[B2GP-PLYP-D3(BJ)//ωB97X-D3(BJ)] gas-phase DEA channel Nb(NH2)4 + e⁻ → Nb(NH2)3 + NH2⁻ (remark: not checked against measurements): thermodynamic threshold (T = 0 K) = 3.35 eV